formula, space group, system, theory, remark, net magnetic moment μ [μ_B/atom], expt.
vanadous chloride (VCl2), C2/m, -2% (001) biaxial strain, PBE+D3(BJ), -, 0.00, -
TiSn, P63mc, -, WC, -, 0.45, -
MnB2, P6/mmm, at 10 GPa, PBEsol, -, 0.00, "MnB2 (AlB2 type, P6/mmm) at ambient pressure: saturation moment per atom = 0.0833 μB (bulk magnetic measurements)"
PtNi5, P2/m, +2.25% uniaxial strain along [010], PBE, -, 0.59, -
Mg2CuZnO4, P4/mmm, keeping the Mg2CdZnO4 lattice, HSE03, -, 0.02, -
Ni2SeO, P4/mmm, at 5 GPa, LAK, doubtful, 0.88, -
FePtNi, P3m1, keeping the FeCoNi lattice, PBEsol, -, 1.10, -
Mo3ReS5Se3, P3m1, -, PBE+D3(BJ), -, 0.04, -